Computed values

When the reaction Si3H8(g) + H* → SiH3* + Si2H6(g) (exchange with a surface group; the molecule's Si atom gives one of its own H atoms to the leaving group, and takes the surface's) at a surface Si atom on H-covered Si(001)-2×1, strained by −3.0% in its plane (2.22 nm² cell) is calculated with transition-state theory on r2SCAN+rVV10 (remark: not checked against measurements; a higher saddle may lie on the way; a lower path may exist), the log10 of the surface reaction rate constant in s⁻¹, starting from the adsorbed state, at 800 °C is 4.3 and the log10 of the surface reaction rate constant in s⁻¹, starting from the adsorbed state, at 1000 °C is 5.6.